Relaxed structures from a DFT study of N on As's site next to Si on As's site in GaAs (F-43m)

They can include metastable forms, forms that only their symmetry keeps from distorting, and reference structures, such as a clean host or a free molecule. Many lattices were held, and may come from another functional. Learned potentials proposed many of the starting structures, and made any amorphous part.

A supercell with the defect (30 As, 32 Ga, 1 N and 1 Si atoms, charge -1), relaxed in r2SCAN:
64
Lattice="0 0 -11.3358 11.3362 0 0 0 -11.3362 0" pbc="T T T"
As 7.086 -9.982 -9.983
As 7.078 -4.19 -9.99
As 4.312 -1.413 -9.983
As 9.854 -1.41 -9.984
As 1.419 -9.923 -9.926
As 4.269 -7.082 -9.928
As 9.913 -7.077 -9.931
As 1.411 -4.231 -9.924
Ga 8.499 -11.334 -8.51
Ga 0.001 -8.492 -8.509
Ga 5.661 -8.528 -8.534
Ga 2.829 -5.667 -8.516
Ga 8.495 -5.626 -8.537
Ga 5.673 -2.825 -8.518
Ga 11.305 -2.83 -8.528
Ga 2.869 0.001 -8.534
As 4.257 -9.923 -7.084
As 9.919 -9.922 -7.084
As 1.418 -7.084 -7.083
As 7.086 -7.086 -7.087
As 4.257 -4.245 -7.09
As 9.915 -4.248 -7.083
As 1.42 -1.416 -7.081
As 7.089 -1.417 -7.076
Ga 2.834 -8.503 -5.665
Ga 0 -5.662 -5.666
Ga 5.655 -0.005 -5.651
Ga 8.5 -8.533 -5.633
Ga 5.671 -5.635 -5.637
Ga 2.863 -2.838 -5.627
Ga 8.503 -2.843 -5.648
Ga 11.304 -0.003 -5.632
As 4.249 -7.083 -4.251
As 7.088 -9.992 -4.181
As 1.42 -9.931 -4.236
As 9.915 -7.088 -4.241
As 1.424 -4.267 -4.239
As 7.073 -4.173 -4.183
As 4.333 -1.439 -4.18
As 9.855 -1.423 -4.174
Ga 5.672 -8.502 -2.836
Ga 11.312 -8.527 -2.823
Ga 8.485 -5.656 -2.84
Ga 2.939 -5.577 -2.794
Ga 0.012 -2.831 -2.829
Ga 2.854 -0.019 -2.832
Ga 8.285 -0.221 -2.611
Ga 5.84 -2.668 -2.543
As 4.32 -9.983 -1.414
As 9.853 -9.987 -1.418
As 1.432 -7.068 -1.438
As 7.083 -7.081 -1.403
Si 4.319 -4.171 -1.407
As 9.848 -4.179 -1.426
As 1.429 -1.422 -1.392
N 7.099 -1.403 -1.404
Ga 8.286 -2.618 -0.206
Ga 5.884 -0.214 -0.208
Ga 11.328 -11.334 -0.01
Ga 2.863 -8.519 -0.004
Ga 8.501 -8.511 -0.009
Ga 5.621 -5.613 -0.046
Ga 11.315 -5.632 -0.012
Ga 2.891 -2.879 -0.028

A supercell with the defect (30 As, 32 Ga, 1 N and 1 Si atoms, charge -1), relaxed in HSE06:
64
Lattice="0 0 -11.3358 11.3362 0 0 0 -11.3362 0" pbc="T T T"
As 7.086 -9.983 -9.985
As 7.08 -4.189 -9.991
As 4.313 -1.412 -9.985
As 9.852 -1.412 -9.986
As 1.42 -9.923 -9.927
As 4.269 -7.083 -9.927
As 9.915 -7.077 -9.931
As 1.412 -4.231 -9.924
Ga 0.002 -8.495 -8.508
Ga 5.664 -8.529 -8.536
Ga 2.83 -5.667 -8.515
Ga 8.496 -5.627 -8.539
Ga 5.672 -2.827 -8.518
Ga 11.305 -2.83 -8.529
Ga 2.871 0 -8.536
Ga 8.499 0.001 -8.509
As 4.258 -9.924 -7.086
As 9.918 -9.922 -7.084
As 1.418 -7.085 -7.084
As 7.086 -7.085 -7.087
As 4.256 -4.245 -7.089
As 9.915 -4.248 -7.084
As 1.42 -1.416 -7.082
As 7.089 -1.417 -7.077
Ga 2.836 -8.503 -5.666
Ga 0 -5.664 -5.666
Ga 8.503 -2.843 -5.65
Ga 5.657 -0.004 -5.652
Ga 8.499 -8.534 -5.633
Ga 5.672 -5.635 -5.633
Ga 2.865 -2.836 -5.626
Ga 11.303 -0.004 -5.631
As 4.248 -7.083 -4.25
As 7.088 -9.992 -4.18
As 1.419 -9.93 -4.238
As 9.914 -7.088 -4.241
As 1.422 -4.265 -4.24
As 7.074 -4.17 -4.181
As 4.336 -1.437 -4.179
As 9.851 -1.421 -4.173
Ga 5.671 -8.503 -2.836
Ga 11.311 -8.53 -2.823
Ga 8.485 -5.657 -2.839
Ga 2.937 -5.577 -2.794
Ga 0.007 -2.832 -2.83
Ga 2.853 -0.019 -2.833
Ga 8.28 -0.224 -2.607
Ga 5.848 -2.661 -2.54
As 4.321 -9.986 -1.414
As 9.85 -9.989 -1.419
As 1.431 -7.069 -1.439
As 7.083 -7.082 -1.403
Si 4.324 -4.169 -1.409
As 9.845 -4.177 -1.424
As 1.426 -1.421 -1.395
N 7.099 -1.399 -1.402
Ga 8.281 -2.614 -0.209
Ga 5.887 -0.217 -0.21
Ga 11.328 -11.335 -0.008
Ga 2.865 -8.52 -0.005
Ga 8.502 -8.51 -0.008
Ga 5.623 -5.615 -0.045
Ga 11.316 -5.632 -0.012
Ga 2.89 -2.877 -0.03

A supercell with the defect (30 As, 32 Ga, 1 N and 1 Si atoms, charge -1), relaxed in PBEsol:
64
Lattice="0 0 -11.3358 11.3362 0 0 0 -11.3362 0" pbc="T T T"
As 7.086 -9.984 -9.987
As 7.074 -4.188 -9.995
As 4.314 -1.412 -9.988
As 9.85 -1.411 -9.987
As 1.419 -9.924 -9.927
As 4.269 -7.08 -9.931
As 9.915 -7.076 -9.932
As 1.411 -4.229 -9.924
Ga 8.499 -11.335 -8.508
Ga 0.001 -8.494 -8.509
Ga 5.663 -8.529 -8.538
Ga 2.83 -5.667 -8.516
Ga 8.494 -5.625 -8.54
Ga 5.674 -2.823 -8.516
Ga 11.303 -2.829 -8.528
Ga 2.872 0 -8.536
As 4.262 -9.926 -7.086
As 9.919 -9.922 -7.084
As 1.419 -7.085 -7.084
As 7.085 -7.084 -7.088
As 4.256 -4.244 -7.091
As 9.915 -4.249 -7.084
As 1.42 -1.416 -7.081
As 7.092 -1.418 -7.073
Ga 2.836 -8.506 -5.668
Ga -0.001 -5.665 -5.667
Ga 8.499 -8.535 -5.632
Ga 5.67 -5.634 -5.634
Ga 2.864 -2.839 -5.624
Ga 8.503 -2.846 -5.647
Ga 5.658 -0.006 -5.649
Ga 11.303 -0.004 -5.629
As 4.248 -7.083 -4.251
As 7.091 -9.994 -4.178
As 1.42 -9.931 -4.236
As 9.913 -7.086 -4.24
As 1.423 -4.27 -4.237
As 7.067 -4.167 -4.178
As 4.338 -1.444 -4.176
As 9.852 -1.423 -4.171
Ga 5.672 -8.503 -2.836
Ga 11.31 -8.529 -2.824
Ga 8.483 -5.655 -2.84
Ga 2.941 -5.577 -2.794
Ga 0.011 -2.832 -2.829
Ga 2.855 -0.021 -2.832
Ga 8.281 -0.226 -2.605
Ga 5.851 -2.658 -2.532
As 4.322 -9.985 -1.412
As 9.849 -9.989 -1.419
As 1.433 -7.066 -1.441
As 7.082 -7.079 -1.403
Si 4.322 -4.165 -1.411
As 9.843 -4.175 -1.425
As 1.43 -1.424 -1.392
N 7.099 -1.401 -1.404
Ga 8.278 -2.613 -0.21
Ga 5.889 -0.219 -0.211
Ga 11.328 -11.335 -0.01
Ga 2.863 -8.519 -0.004
Ga 8.502 -8.509 -0.008
Ga 5.62 -5.613 -0.05
Ga 11.315 -5.63 -0.013
Ga 2.891 -2.88 -0.028

A supercell with the defect (30 As, 32 Ga, 1 N and 1 Si atoms, charge -1), relaxed in RPBE:
64
Lattice="0 0 -11.3358 11.3362 0 0 0 -11.3362 0" pbc="T T T"
As 7.083 -9.983 -9.984
As 7.078 -4.19 -9.994
As 4.312 -1.409 -9.987
As 9.852 -1.414 -9.985
As 1.42 -9.922 -9.926
As 4.27 -7.079 -9.932
As 9.917 -7.075 -9.932
As 1.411 -4.229 -9.925
Ga 8.499 -11.334 -8.508
Ga 0.001 -8.493 -8.509
Ga 5.665 -8.527 -8.537
Ga 2.829 -5.668 -8.518
Ga 8.492 -5.625 -8.541
Ga 5.673 -2.824 -8.516
Ga 11.303 -2.825 -8.528
Ga 2.871 -0.001 -8.535
As 4.259 -9.923 -7.085
As 9.919 -9.922 -7.084
As 1.419 -7.085 -7.084
As 7.086 -7.085 -7.087
As 4.255 -4.246 -7.092
As 9.915 -4.249 -7.084
As 1.421 -1.416 -7.08
As 7.091 -1.417 -7.073
Ga 2.833 -8.505 -5.665
Ga -0.001 -5.666 -5.667
Ga 5.656 -0.004 -5.65
Ga 8.497 -8.535 -5.632
Ga 5.671 -5.635 -5.636
Ga 2.863 -2.838 -5.624
Ga 8.503 -2.846 -5.647
Ga 11.302 -0.006 -5.63
As 7.094 -9.994 -4.178
As 1.42 -9.933 -4.235
As 4.248 -7.083 -4.25
As 9.914 -7.087 -4.24
As 1.424 -4.272 -4.237
As 7.062 -4.168 -4.18
As 4.339 -1.448 -4.177
As 9.853 -1.421 -4.172
Ga 5.672 -8.503 -2.836
Ga 11.312 -8.528 -2.822
Ga 8.481 -5.656 -2.842
Ga 2.946 -5.573 -2.789
Ga 0.013 -2.833 -2.829
Ga 2.855 -0.023 -2.833
Ga 8.286 -0.222 -2.611
Ga 5.843 -2.666 -2.537
As 4.32 -9.985 -1.41
As 9.852 -9.987 -1.422
As 1.436 -7.064 -1.443
As 7.081 -7.08 -1.401
Si 4.322 -4.165 -1.414
As 9.844 -4.177 -1.423
As 1.431 -1.425 -1.39
N 7.099 -1.402 -1.404
Ga 8.284 -2.619 -0.205
Ga 5.884 -0.214 -0.207
Ga 5.616 -5.609 -0.053
Ga 11.329 -11.334 -0.008
Ga 2.863 -8.518 -0.007
Ga 8.503 -8.509 -0.007
Ga 11.316 -5.629 -0.018
Ga 2.894 -2.884 -0.03
